When a surface Si atom (bonded to 3 Si, and to C of the adsorbate; 0.3 Å below the adsorbate-free surface's top heavy atom) beside intact adsorbed CoCp(CO)2 on bare Si(100) slab with p(2×2) dimer buckling (coverage 0.85 per nm²) is calculated with r²SCAN ΔSCF on r²SCAN+rVV10 geometries (remark: its lab check passed, but had no case like this; partly dissociated, with a bond stretched by over 18%), the BE(Si 2p3/2) relative to E_vac of the surface prior to adsorption (single-line experimental calibration) is 104.43 eV, the Si 2p3/2 CLS relative to the substrate component is 0.18 eV, the initial-state Si 2p3/2 chemical shift referenced to the substrate signal is 0.04 eV and the Si 2p3/2 core-level shift from the substrate line (final-state part only) is 0.14 eV.